Calculated properties

r2SCAN+U gives Fr3VCl6·4H2O in Immm a quadrupole coupling size (O) of 8.79 MHz, a highest NQR line (O) of 2.51 MHz, a field gradient Vzz (H) of 3.14 ×10²¹ V/m², a field gradient's asymmetry (H) of 0.15, a quadrupole coupling size (H) of 0.217 MHz and a highest NQR line (H) of 0.171 MHz. DFT (r2SCAN) gives K2O6OsSr in I4/m a r2SCAN gap without the coupling of 1.32 eV. DFT (r2SCAN) gives As3Ca2Pd4Sb in P-4m2 a mean Bader charge (Ca) of 1.46 e, a mean Bader charge (Pd) of -0.49 e, a mean Bader charge (Sb) of 0.19 e and a mean Bader charge (As) of -0.39 e. r2SCAN+rVV10 predicts that AuO2Rb2 in I4/mmm has a mean electron effective mass of 13.00 m_e.